Calculated properties

According to r2SCAN meta-GGA, vacancy-mediated migration of Sb in tetragonal WSi2 (space group I4/mmm, no. 139) (on Si's site, paired with a vacancy of Si) (remark: not checked against measurements; activation energies built on it missed their lab check) has a migration barrier within the (001) plane of 1.08 eV, an upper-bound activation energy for migration in three dimensions of 2.00 eV and a highest saddle-point energy for solute jumps, relative to the most stable solute–vacancy pair of 0.98 eV. According to r²SCAN+rVV10, the band of the antisymmetric C-H stretch of CH3 bonded to N (the highest in wavenumber of 3 such; one mode per cell) at the reacting site after the step Hf(NMe2)4 → Hf(NMe2)3* + NMe2* on Ir(111) (clean) (1.0 nm² cell) (remark: not checked against measurements; the product may have lower forms) has an IR intensity per cell with the field normal to the surface of 0.4 km/mol. At the LAK ΔSCF on r²SCAN geometries level, an O atom (bonded to 2 Al at 1.81 to 1.84 Å and 1 Mo at 2.16 Å; 2.7 Å from the defect's centre; 1.9 Å into the amorphous Al2O3 from the electrode's outer plane) at interstitial O (1.1 Å outside the electrode's outer plane) in a stack of sandwich of non-crystalline Al2O3 between molybdenum (110) slabs enriched in oxygen by 6.2 atoms per nm² (remark: atoms' shifts narrowly missed their lab check; one small model of the interface; the stack has a lower, rebuilt form) shows an O 1s chemical shift relative to the same atom in the absence of the defect of -0.28 eV. At the HSE06 hybrid DFT level, a Sc substitutional on Si in β-Si3N4 (charge 0, spin 1/2, about Cs symmetry, nucleus: Sc with 4 N at 1.97 to 2.06 Å, part of the defect, 2.06 Å from the atom with the most spin) (remark: transition-metal guests' couplings missed their lab check) shows a ⁴⁵Sc hyperfine tensor eigenvalue closest to zero of -13.7 MHz, a ⁴⁵Sc A-tensor principal component of intermediate magnitude of -20.8 MHz, an eigenvalue of the hyperfine matrix A(⁴⁵Sc) with the largest absolute value of -22.4 MHz and a core-polarization contribution to the ⁴⁵Sc isotropic hyperfine coupling constant of 0.82 MHz. At the HISS level, interstitial O in amorphous Ga-Zn oxide (Ga:Zn = 2:1) (mean over sites) (remark: a learned potential made the glass; not checked against measurements; it may sooner change its charge at most sites; a lower hop is often missed) shows a lowest single-hop barrier (charge 0, the O-O bond passes to another pair of O) of 1.68 eV. At the binary-encounter-Bethe (BEB) theory on G0W0 levels//ωB97X-D3(BJ) level, gaseous TiBr4 (name: titanium tetrabromide) (remark: not checked against measurements) shows a total electron-impact ionization cross section at the peak of 20.1 Å² and an electron energy at the peak of the ionisation cross section of 63 eV. At the PBEsol on HSE06 geometries level, a vacancy on the O sublattice paired with a Ti substitutional on Mg in rock-salt MgO (charge -1, spin 3/2, about C4v symmetry, nucleus: Ti with 5 O at 2.23 to 2.36 Å, part of the defect and with the most spin) (remark: not checked against measurements; not a gapped ground state in this method) shows a ⁴⁷Ti QCC of 11.2 MHz. According to HSE06 ΔSCF on r²SCAN+rVV10 geometries, an O atom (in a molecule with no bond to the surface; bonded to H and O; donating an H bond to O; one of 2 alike) of intact adsorbed H2O2 on (101)-oriented α-cristobalite SiO2 with surface concentrations of 2.4 × 10¹⁴ OSi(CH3)3/cm² and 2.4 × 10¹⁴ OH/cm² (coverage 0.61 per nm²) (remark: its lab check passed, but had no case like this; one of several forms of this termination; at best metastable, as a reacted form is lower; less sure, as electrons probably drifted into a level that the hole pulls down) has an O 1s core-level binding energy (CLBE, from the surface's pre-adsorption vacuum level, aligned to one measured peak) of 538.54 eV and an O 1s core-level shift with respect to the substrate line of 1.31 eV. According to r2SCAN meta-GGA, the 12 Zn atoms in Ga-Zn-O in the amorphous phase (Ga:Zn at. ratio 5:1) (defect-free, quenched sample 7) (remark: such values missed their lab check; a learned potential made the glass) has a mean abs(C_Q) of Zn-67 over all sites of 22.9 MHz, a mean absolute ⁶⁷Zn quadrupolar coupling constant C_Q over the 8 sites coordinated by 4 O atoms of 21.5 MHz and a mean absolute ⁶⁷Zn quadrupolar coupling constant C_Q over the 4 sites coordinated by 5 O atoms of 25.7 MHz. At the RPBE//rev-vdW-DF2 level, SiH3CH3 adsorbed on Si-terminated CoSi2(111) carrying 3.4 preadsorbed C2H5C5H4 per nm² (1.49 nm² cell) (remark: the same calculation in rev-vdW-DF2 missed its lab check on clean surfaces; the layer has a lower arrangement that the search missed; the clean surface's cell may differ in width) shows a ΔE_ads relative to the clean surface (positive = weaker adsorption) of 0.05 eV. According to LAK on r²SCAN geometries, an O atom (bonded to 1 In and 2 Ga; 1.73 Å from the defect) at an O vacancy holding one H (charge +1; as H on metal; the missing O was bonded to 1 In and 2 Ga; nearest metals Ga at 1.7 Å, Ga at 2.1 Å, In at 2.5 Å, Ga at 3.0 Å and Zn at 3.6 Å) in amorphous In-Ga-Zn oxide (In:Ga:Zn = 3:2:1) (remark: such values missed their lab check; a learned potential made the glass) has an electric quadrupole coupling constant C_Q of the O-17 nucleus of 6.44 MHz. According to r2SCAN meta-GGA, a Si substitutional on In paired with an O substitutional on P in zinc-blende InP (charge 0, Cs symmetry, local vibrational mode: the 2nd highest of 8, an asymmetric P-Si-P stretch) has a harmonic vibrational frequency of 441 1/cm, a vibrational wavenumber in the harmonic approximation using a cell with 64 sites and a single k point of 443 1/cm and a harmonic vibrational frequency with silicon-30 substituted for the defect's silicon-28 atom of 432 1/cm. At the DD-PBE0 on HSE06 geometries level, a vacancy of Ge next to interstitial H in α-quartz GeO2 (space group P3121) (charge 0, spin 1/2, about C1 symmetry, nucleus: H with 1 O at 0.97 Å, part of the defect, 2.2 Å from the atom with the most spin) shows an isotropic hyperfine constant a of the ¹H nucleus of 0.43 MHz, a T(¹H) (A∥ = A_iso + 2T) of 6.08 MHz and a local spin population from Voronoi analysis of -0.001 electrons. At the transition-state theory on rev-vdW-DF2 with r²SCAN+rVV10's prefactor level, a single Sn adatom on monolayer WS2 (remark: the same calculation in r2SCAN+rVV10 missed its lab check on barriers) shows a hopping rate per path in the easiest direction at 25 °C of 2.3e+07 s⁻¹, a hopping rate per path in the easiest direction at 100 °C of 2.1e+08 s⁻¹, a hopping rate per path in the easiest direction at 250 °C of 2.5e+09 s⁻¹ and a hopping rate per path in the easiest direction at 400 °C of 1e+10 s⁻¹. At the RPBE//rev-vdW-DF2 level, the reaction Ru(MeCp)2* → Ru(MeCp)* + (MeCp)* on Ru(0001) precovered with 10.1 H per nm² (1.59 nm² cell) (remark: the search may have missed a lower arrangement of the layer; DFT didn't follow the whole path) shows an Ea,app (from the gas-phase reactant) of 2.48 eV. At the HSE06 on r²SCAN+rVV10 cells level, amorphous silicon oxycarbide with 9% C and no H (remark: the glass is a bond-switching model) shows a calculated HOMO-LUMO gap, band tails counted of 6.15 eV.